Compound  Symmetry  Case  Theory  Result
Ti$_{4}$NbVSi$_{4}$  P4/m  -  mBEEF  volume 14.8 A^3/atom
Ca$_{2}$AlBiO$_{6}$  P2$_{1}$/c  (0 1 0) facet, film 8.4 angstroms in thickness  DFT-LDA  calculated lowest direct bandgap 0.663 eV